DFT results

Al2B6N5P3 (space group P3m1)
functional: DFT (PBEsol)
volume: 9.2 Å³ per atom

Na5CuO2Te (space group P4/mmm)
functional: MACE-MPA-0 (machine-learned potential)
volume: 21.3 Å³ per atom

CrNi4Se8 (space group F-43m, No. 216)
functional: hybrid DFT (HSE06)
remark: not the ground state; doubtful: the cells may be in different spin or electronic states, so their differences needn't come from the stated change
volume: 20.4 Å³ per atom

Sn6AuPd (space group R-3, No. 148)
functional: hybrid DFT (HSE06)
volume: 24.8 Å³ per atom